First-principles data

According to rev-vdW-DF2, the loss of one H atom from adsorbed CH₃ to the Ru(101̄1) surface, leaving CH₂* and H* (remark: this method missed its lab check) has a forward activation barrier from the adsorbed reactant of 0.43 eV.

According to r2SCAN+rVV10//rev-vdW-DF2, the reaction SiH2F2* → SiHF2* + H* on Ni/Si-terminated NiSi(111) (remark: the same calculation in rev-vdW-DF2 missed its lab check) has a forward activation barrier from the adsorbed reactant of 0.14 eV and an apparent activation energy relative to the gas-phase reactant of -0.16 eV.

At the rev-vdW-DF2 level, the reaction Mo(acac)* → Mo(CH3C(O)CHC(CH2)O)* + H* on Mo(111) (acac: acetylacetonate) (remark: this method missed its lab check) shows a forward activation barrier from the adsorbed reactant of 0.46 eV.

According to optB88-vdW//rev-vdW-DF2, the loss of one H atom from adsorbed RhH(CO) to the Rh(111) surface, leaving Rh(CO)* and H* (remark: the same calculation in rev-vdW-DF2 missed its lab check) has a forward activation barrier from the adsorbed reactant of 0.21 eV.

At the rev-vdW-DF2 level, the loss of one H atom from adsorbed CH₃CH to the Ni(111) surface, leaving CH₂CH* and H* (remark: this method missed its lab check) shows a forward activation barrier from the adsorbed reactant of 0.54 eV.

At the RPBE//rev-vdW-DF2 level, the loss of one H atom from adsorbed CH₃CCH to the Ir(111) surface, leaving CH₃CC* and H* shows a forward activation barrier from the adsorbed reactant of 1.23 eV and an apparent activation energy relative to the gas-phase reactant of -0.86 eV.

According to r2SCAN+rVV10//rev-vdW-DF2, decomposition of adsorbed Al(C₂H₅)₂ to adsorbed Al(C₂H₅) and adsorbed C₂H₅ on Al-terminated θ-CuAl₂(001) (remark: the same calculation in rev-vdW-DF2 missed its lab check) has a forward activation barrier from the adsorbed reactant of 0.15 eV.

According to optB88-vdW//rev-vdW-DF2, the reaction cyclo[CH(Si)CHCHCHCH]* → (Cp)* + Si* on Ni-terminated δ-Ni2Si(100) (axes b < a < c) (remark: the same calculation in rev-vdW-DF2 missed its lab check) has a forward activation barrier from the adsorbed reactant of 0.63 eV.

According to RPBE//rev-vdW-DF2, the reaction Ta((CH3)3CN)(N(CH3)2)(NH3)* → Ta((CH3)3CN)(NH3)* + N(CH3)2* on N-terminated ε-TaN(10-11) has a forward activation barrier from the adsorbed reactant of 0.68 eV.